{"compound": "Fe", "space_group": "Fd3̄m", "system": "(001) surface, 4.4 Å thick film", "method": "DFT-PBE", "electron work function [eV]": 4.01, "measured": "Fe (Im-3m): work function 4.4 eV ((001) face, approximate value)"}